Computed values

PET-OMat-S (machine-learned potential) predicts that a two-dimensional (2D) nanosheet of SnPtS2TeSe has an E_mix (reference: SnPtS2Se2 and SnPtS2Te2 sheets of the same type) of 3.160 meV/atom.